With PBEsol, we obtain for Ti2TaNbRu4 (P4/mmm) (1 + 1 superlattice) a formation energy per atom of -0.50 eV/atom.
Calculations on AlInB2Sb4 (P-4m2) (2/2 SL) with PBE yield a formation energy per atom of 0.34 eV/atom.
Calculations on Ni2MnFe (P-6m2) (2/2 SL) with PBEsol yield a formation energy per atom of 0.03 eV/atom.
Calculations on a sheet of BiSbSe2Te with LDA (remark: doubtful: it includes the strain energy of another functional's geometry) yield a formation energy per atom of -0.16 eV/atom.
Calculations on LaYSc2O6 (P-3m1) (1/1 SL) with PBE yield a formation energy per atom of -3.49 eV/atom.
With MS2, we obtain for Hf3Zr3C2N2 (R3) (1 + 1 superlattice) (remark: doubtful: it includes the strain energy of another functional's geometry) a formation energy per atom of -1.10 eV/atom.
Calculations on SrMg2Bi2 (P-3m1) with PBEsol (remark: doubtful: it includes the strain energy of another functional's geometry) yield a formation energy per atom of -0.61 eV/atom.
With r2SCAN, we obtain for Ru4Zn2SnGe (P4/mmm) (1 + 1 superlattice) a formation energy per atom of -0.04 eV/atom.
With SevenNet-0 (machine-learned potential), we obtain for Ta3AsP2 (Imm2) a formation energy per atom of -0.75 eV/atom.
With PBE, we obtain for YAl2Si2 (P-3m1) a formation energy per atom of -0.39 eV/atom.
With TPSS, we obtain for TlAlSeTe (R3m) (remark: doubtful: it includes the strain energy of another functional's geometry) a formation energy per atom of -0.28 eV/atom.
Calculations on H2Cd2O2BrCl (P3m1) (1/1 SL) with PBE (remark: doubtful: it includes the strain energy of another functional's geometry) yield a formation energy per atom of -1.05 eV/atom.
Calculations on Nb3Sb (Pm-3n) with PBE yield a formation energy per atom of -0.29 eV/atom.
Calculations on WSiC2 (P63mc) with LDA yield a formation energy per atom of 0.30 eV/atom.
With PBEsol, we obtain for NaLiAl2S4 (P3m1) (1 + 1 superlattice) (remark: doubtful: it includes the strain energy of another functional's geometry) a formation energy per atom of -1.04 eV/atom.
With MACE-MPA-0 (machine-learned potential), we obtain for ThPS (P4/nmm) a formation energy per atom of -1.56 eV/atom.
Calculations on Mg3Zn3S2Se4 (P-4m2) (1/1 SL) with PBEsol yield a formation energy per atom of -0.98 eV/atom.
Calculations on Mo2TeSSe2 (R3m) (1 + 1 superlattice) with LDA (remark: doubtful: it includes the strain energy of another functional's geometry) yield a formation energy per atom of -0.66 eV/atom.
Calculations on Sn2ZrRuO6 (R3m) with MACE-MPA-0 (machine-learned potential) yield a formation energy per atom of -1.79 eV/atom.
With PET-MAD-S 1.6 (machine-learned potential), we obtain for CsSnBrCl2 (P4/mmm) a formation energy per atom of -1.59 eV/atom.
Calculations on Y2TaNbO8 (P-1) (2/2 SL) with PBEsol yield a formation energy per atom of -3.34 eV/atom.
Calculations on FeCoNi (P3m1) with PBE (remark: doubtful: it includes the strain energy of another functional's geometry) yield a formation energy per atom of 0.04 eV/atom.
With LDA, we obtain for Sn2Ge2SSe2Te (Pm) (4/4 SL) a formation energy per atom of -0.29 eV/atom.
With revPBE+D3(BJ), we obtain for InGaPAs (Pmm2) (remark: doubtful: it includes the strain energy of another functional's geometry) a formation energy per atom of -0.19 eV/atom.
With rev-vdW-DF2, we obtain for an isolated sheet of MoSeTe a formation energy per atom of -0.37 eV/atom.
Calculations on Zr2TaTiSi4 (Pm) (1/1 SL) with PET-MAD-S 1.6 (machine-learned potential) yield a formation energy per atom of -0.81 eV/atom.
With r2SCAN, we obtain for CdZn3S2Te2 (P3m1) a formation energy per atom of -0.64 eV/atom.
With PET-OMAD-S (machine-learned potential), we obtain for AgCu2Au (P3m1) a formation energy per atom of 0.07 eV/atom.
With PET-OMAD-S (machine-learned potential), we obtain for ZrNbCN (P4mm) (4 + 4 superlattice) a formation energy per atom of -1.19 eV/atom.
With PBE, we obtain for In2Ga4AsPSb4 (P3m1) (1/1 SL) (remark: doubtful: it includes the strain energy of another functional's geometry) a formation energy per atom of -0.19 eV/atom.
Calculations on CoNiSi2Ge2 (P4mm) (1/1 SL) with PBE yield a formation energy per atom of -0.28 eV/atom.
With r2SCAN, we obtain for Cs4PdPtC4 (P-3m1) (2/2 SL) a formation energy per atom of -0.16 eV/atom.